First-principles data

PdGeBi (space group C2/m)
functional: r²SCAN+D3(BJ)+SOC
electronic density of states near the Fermi level (within about 0.2 eV): 0.340 states/eV per atom